CsTeSe3 (P21/c); HSE06; calculated energy gap: 1.30 eV
V3C (P6322), (30-31) surface; r2SCAN; γ_surf: 3.01 J/m2
Zr2Cu(213) (I4/mmm); r2SCAN; γ_surf: 1.95 J/m2
Cs2LiTbCl6(111) (Fm-3m); r2SCAN (remark: may be polar); γ_surf: 0.44 J/m2
SrCuAs (P63/mmc); phonons at Γ and the response to a field (r²SCAN); low-frequency dielectric constant used as input to AMSET: 18.3; polar phonon effective energy ħω_eff: 23 meV
NiAs2O4(110) (P42/mbc); r²SCAN+U; ionisation energy: 6.25 eV
MoNi5Cu2(116) (I4/mmm), treated as non-magnetic; r2SCAN; E_vac − EF: 4.80 eV
MgZn2Te3 (Imm2); r2SCAN; incompressibility: 45 GPa
wolframite-type scandium orthotantalate; r2SCAN; E_f: -3.48 eV/atom
Cu2ZnSiTe4(100) (I-4); r²SCAN+rVV10; γ_surf: 0.72 J/m2
La2Mn2Co15(11-23) (R-3m); r2SCAN; γ_surf: 1.76 J/m2
Ca3Ga2Sn2SiO12(101) (I41/acd); r2SCAN (remark: may be polar); γ_surf: 1.92 J/m2
IrSb2 (P-1); r²SCAN+D4, from the Fermi surface; average Drude plasma frequency: 2.04 eV
BaIn2Ge2 (P-3m1); r2SCAN; intermediate principal plasma energy normalized to the largest: 1; α_sol (flat surface): 52 %; luminous transmittance in daylight (200 nm film): 0.00 %; quasi-static Q_LSPR (−ε1/ε2) at 555 nm: 0.00; R(555 nm): 46 %; 555 nm reflectivity contrast between light polarizations: 6 points
Sr3CaIrO6(12-32) (R-3c); r2SCAN; γ_surf: 1.23 J/m2
AgGaAl4S8 (P-42m); r2SCAN; theoretical density: 2.96 g/cm³; E_compound − E_competing phases: 16 meV/atom; E_coh: 4.18 eV/atom
SrBiMnFeO6 (R3); r²SCAN+U (remark: without LO-TO splitting); highest optical phonon frequency at Γ: 673 cm⁻¹
RbNb4O5F (P4/mmm); r2SCAN; theoretical density: 6.26 g/cm³; E_compound − E_competing phases: -27 meV/atom; E_coh: 6.32 eV/atom; DOS at EF: 0.18 per eV per atom
TiHg (P4/mmm); r2SCAN; magnetic moment per atom: 0.00 μ_B/atom
PtGeSe (Pca21); rev-vdW-DF2; magnetic moment per atom: 0.00 μ_B/atom
AgZnGaTe3 (I-42d); r2SCAN; incompressibility: 47 GPa
Cu4CdZnSn2S8 (P-42m); r2SCAN; calculated energy gap: 0.31 eV
SrCrF4 (I4/mcm); r²SCAN+U; elastic shear modulus: 30 GPa; Young's modulus of elasticity: 79 GPa
MgCdS2(100) (P-4m2); r2SCAN; γ_surf: 0.57 J/m2
CuWO3F2 (P21/m); r²SCAN+U; theoretical density: 6.22 g/cm³; E_compound − E_competing phases: -14 meV/atom
Ag2MgGeTe4 (I-42m); r²SCAN+rVV10; volume: 31.4 Å^3/atom
Nb2SnB (P63/mmc); the bands' velocities (r²SCAN, with PBEsol's spin-orbit correction); Drude plasma frequency calculated with r2SCAN: 4.65 eV
Y2FeSbO7 (Imma); r²SCAN+U; incompressibility: 188 GPa
Mg2Nb2O7 (C2/m), (010) surface; r2SCAN; γ_surf: 0.78 J/m2
RbHg3Br7 (C2/m); HSE06; calculated smallest direct band-gap energy Eg,dir: 2.89 eV
Y4MgCu(100) (F-43m); r2SCAN; γ_surf: 1.09 J/m2
Bi2SeS2 (R3m); r²SCAN+rVV10; elastic shear modulus: 21 GPa; Young's modulus of elasticity: 53 GPa